Calculated properties

* cubic CoSi (cobalt silicide) (#198), silver on the cobalt site (AgCo): PBEsol (remark: not checked against measurements) defect formation energy relative to the lowest-energy Ag site at the Co-rich limit where a native defect becomes spontaneous 1.95 eV, defect formation energy relative to the lowest-energy Ag site at the Si-rich limit where a native defect becomes spontaneous 0.00 eV, defect formation energy relative to the lowest-energy Ag site, with chemical potentials halfway between their extremes 0.00 eV
* orthorhombic TiSi2 (titanium silicide) (#70), silver on the titanium site (AgTi), a shortest, b intermediate, c longest: r²SCAN (remark: not checked against measurements) defect formation energy relative to the lowest-energy Ag site at the Ti-rich limit where a native defect becomes spontaneous 2.04 eV, defect formation energy relative to the lowest-energy Ag site at the Si-rich limit where a native defect becomes spontaneous 0.00 eV, defect formation energy relative to the lowest-energy Ag site, with chemical potentials halfway between their extremes 0.00 eV
* tetragonal intermetallic CuAl2 (#140), silver on the copper site (AgCu): PBEsol (remark: not checked against measurements) defect formation energy relative to the lowest-energy Ag site at the Cu-rich limit where a native defect becomes spontaneous 0.74 eV, defect formation energy relative to the lowest-energy Ag site at the Al-rich limit where a native defect becomes spontaneous 0.00 eV, defect formation energy relative to the lowest-energy Ag site, with chemical potentials halfway between their extremes 0.07 eV
* cubic intermetallic Al3Sc (#221), silver on the aluminum site (AgAl): RPBE (remark: not checked against measurements) defect formation energy relative to the lowest-energy Ag site at the Al-rich limit where a native defect becomes spontaneous 0.00 eV, defect formation energy relative to the lowest-energy Ag site at the Sc-rich limit where a native defect becomes spontaneous 0.00 eV, defect formation energy relative to the lowest-energy Ag site, with chemical potentials halfway between their extremes 0.00 eV